Simulation summary

KSr3Zn2 (space group P4mm) was studied in r2SCAN, where its bulk resistivity × MFP, c direction equals 25.96 10⁻¹⁶ Ω m².
Within r2SCAN, RuCuAl4 (space group R-3m) is found to have a bulk resistivity × MFP, c direction of 22.15 10⁻¹⁶ Ω m².